DFT results

formula & symmetry & theory & remark & E$_f$ [eV/atom] & measured \\
\hline
Zr$_6$HfGeO$_{16}$ & No. 5 & revTPSS & doubtful: it includes the strain energy of another functional's geometry & -3.2 & - \\
Al$_3$PAsSb & No. 156 & DFT (r2SCAN) & - & -0.5 & - \\
Ge2ScGaTe5 & R3m & PET-OMat-S (machine-learned potential) & doubtful: it includes the strain energy of another functional's geometry & -0.4 & - \\
ZrSSe & No. 11 & PET-OMat-S (machine-learned potential) & doubtful: it includes the strain energy of another functional's geometry & -1.4 & - \\
Ta$_5$Al$_2$C$_3$ & No. 166 & DFT-PBE & doubtful: it includes the strain energy of another functional's geometry & -0.6 & - \\
h-BN & No. 194 & DFT (LDA) & - & -1.5 & formation enthalpy = -254.4 kJ/mol (hexagonal, 298 K) \\
HfZr$_2$TiN$_4$ & No. 10 & DFT-PBEsol & - & -1.9 & - \\
AlBP$_2$ & No. 156 & WC & doubtful: it includes the strain energy of another functional's geometry & -0.2 & - \\
HfZr2TiO8 & Pmm2 & DFT-PBEsol & - & -3.4 & - \\
VNb$_2$WC$_4$ & No. 25 & DFT (LDA) & doubtful: it includes the strain energy of another functional's geometry & -0.2 & - \\
CdZn5STe5 & P3m1 & DFT (r2SCAN) & - & -0.6 & - \\
VMoSe$_2$ & No. 164 & DFT (r2SCAN) & doubtful: it includes the strain energy of another functional's geometry & -0.3 & - \\